Calculated properties

We ran r2SCAN with spin–orbit coupling on C19H15NO3S (P-1) and found that its valence spin splitting is 0.00 meV, its valence spin splitting coefficient α is 0.00 eV Å, its conduction spin splitting is 0.00 meV and its conduction spin splitting coefficient α is 0.00 eV Å. We ran DFT-r2SCAN on Tc2Eu2O7 (Fd-3m) and found that its magnetisation is 1.26 T and its spin polarisation at Fermi level is 100 %. We ran DFT-r2SCAN on Si3As4 (P-43m) and found that its distance to the next valence band is 0.00 eV. When Y3Ca2Si3O13 (P6_3/m) is calculated with DFT-r2SCAN, the electron density of states mass is 4.2 m_e, the effective density of conduction states at 300 K is 2.2e+20 per cm³, the distance to the next conduction band of its spin is 0.42 eV, the hole mass is 6.7 m_e, the hole density of states mass is 6.3 m_e and the effective density of valence states at 300 K is 4e+20 per cm³. We ran DFT-r2SCAN on EuLiSiO4 (P2_1/c) and found that its electrons per atom (filled shells, Eu 5d) is 1.1, its band centre from the valence band top (filled shells, Eu 5d) is -3.05 eV, its electrons per atom (filled shells, Eu 4f) is 6.2, its band centre from the valence band top (filled shells, Eu 4f) is -0.79 eV, its electrons per atom (filled shells, Si 3p) is 0.9 and its band centre from the valence band top (filled shells, Si 3p) is -4.04 eV. When Cu4La2CaSi4 (Immm) is calculated with DFT-r2SCAN, the resistivity times mean free path along worst axis is 48.1 ×10⁻¹⁶ Ω m². We ran DFT-r2SCAN on Pt12Pd3Fe (P4/mmm) and found that its plasma frequency is 5.53 eV, its rms Fermi velocity is 3.71 ×10⁵ m/s, its resistivity times mean free path is 7.17 ×10⁻¹⁶ Ω m², its lowest plasma frequency is 4.93 eV, its highest plasma frequency is 5.81 eV and its resistivity times mean free path along best axis is 6.56 ×10⁻¹⁶ Ω m². We ran DFT-r2SCAN on SnIn2Sc (P4/mmm) and found that its quadrupole coupling size (In) is 128 MHz, its highest NQR line (In) is 20.7 MHz, its field gradient Vzz (Sn) is 20.7 ×10²¹ V/m² and its field gradient's asymmetry (Sn) is 0.00. We ran r2SCAN+rVV10 on MnRb2SeS2 (C2/m) and found that its net magnetic moment is 0.00 μB/atom. When CdPbOF2 (Cmcm) is calculated with r2SCAN+rVV10, the electrons per atom (filled shells, Pb 6s) is 1.8, the band centre from the valence band top (filled shells, Pb 6s) is -5.28 eV, the electrons per atom (filled shells, Pb 6p) is 0.9, the band centre from the valence band top (filled shells, Pb 6p) is -3.00 eV, the electrons per atom (filled shells, Cd 4d) is 9.9 and the band centre from the valence band top (filled shells, Cd 4d) is -6.67 eV. We ran r2SCAN with spin–orbit coupling on Ca2VN3 (C2/c) and found that its valence spin splitting is 0.00 meV, its valence spin splitting coefficient α is 0.00 eV Å, its conduction spin splitting is 0.00 meV and its conduction spin splitting coefficient α is 0.00 eV Å. We ran r2SCAN shifted to the HSE06 gap on AlCaH5 (P2_1/c) and found that its refractive index at 589 nm (along b) is 2.00, its refractive index at 589 nm (at 52° from a) is 2.03 and its refractive index at 589 nm (at 14° from c) is 2.05. When GaCuPt4 (C2/m) is calculated with DFT-r2SCAN, the electrons per atom (filled shells, Pt 5d) is 9.0, the band centre from the Fermi level (filled shells, Pt 5d) is -3.30 eV, the electrons per atom (filled shells, Cu 3d) is 9.7, the band centre from the Fermi level (filled shells, Cu 3d) is -2.55 eV, the electrons per atom (filled shells, Ga 4s) is 1.1 and the band centre from the Fermi level (filled shells, Ga 4s) is -8.08 eV. We ran r2SCAN+U on PuCaNaF6 (P3) and found that its field gradient Vzz (Na) is 1.34 ×10²¹ V/m², its field gradient's asymmetry (Na) is 0.13, its quadrupole coupling size (Na) is 3.37 MHz, its highest NQR line (Na) is 1.69 MHz, its field gradient Vzz (Ca) is 0.34 ×10²¹ V/m² and its field gradient's asymmetry (Ca) is 0.85. When CuAgCsCl4 (P2_1/m) is calculated with r2SCAN+U+rVV10, the field gradient Vzz (Cu) is 19.8 ×10²¹ V/m², the field gradient's asymmetry (Cu) is 0.47, the quadrupole coupling size (Cu) is 106 MHz and the highest NQR line (Cu) is 54.6 MHz. We ran DFT-r2SCAN on VFe4Rh (F-43m) and found that its mean Bader charge (V) is 1.08 e, its mean Bader charge (Fe) is -0.07 e and its mean Bader charge (Rh) is -0.79 e. We ran DFT-r2SCAN on K4Ac3CdO8 (C2/m) and found that its calculated band gap with spin-orbit coupling is 0.00 eV. We ran DFT-r2SCAN on NpNa2S3 (C2/m) and found that its electron mass (along a) is 4.6 m_e. When ZrPb3Tl2Se6 (C2/m) is calculated with r2SCAN+rVV10, the field gradient Vzz (Tl) is 3.53 ×10²¹ V/m², the field gradient's asymmetry (Tl) is 0.32, the field gradient Vzz (Zr) is 3.72 ×10²¹ V/m², the field gradient's asymmetry (Zr) is 0.10, the quadrupole coupling size (Zr) is 15.8 MHz and the highest NQR line (Zr) is 4.73 MHz. We ran DFT-r2SCAN on TcZr2 (Cmcm) and found that its permittivity at 633 nm (ε1) is 6.3 and its permittivity at 633 nm (ε2) is 23. We ran DFT-r2SCAN on BiPd5Sc6 (Immm) and found that its resistivity times mean free path along worst axis is 19.7 ×10⁻¹⁶ Ω m². When InRh5Y2Si2 (P4/mbm) is calculated with DFT-r2SCAN, the electrons per atom (filled shells, In 5p) is 2.2, the band centre from the Fermi level (filled shells, In 5p) is -3.12 eV, the electrons per atom (filled shells, Si 3p) is 2.7 and the band centre from the Fermi level (filled shells, Si 3p) is -4.64 eV. When Sr10As4O3 (I4/mmm) is calculated with r2SCAN+rVV10, the elastic constant (C11) is 89.5 GPa, the elastic constant (C12) is 24.3 GPa, the elastic constant (C13) is 30.4 GPa, the elastic constant (C33) is 88.0 GPa, the elastic constant (C44) is 26.0 GPa and the elastic constant (C66) is 25.3 GPa. When Fe2P2O7 (P2_1/c) is calculated with r2SCAN+U, the electron density of states mass is 5.1 m_e, the effective density of conduction states at 300 K is 2.9e+20 per cm³, the distance to the next conduction band of its spin is 0.00 eV, the hole density of states mass is 20 m_e, the effective density of valence states at 300 K is 2.2e+21 per cm³ and the distance to the next valence band of its spin is 0.00 eV.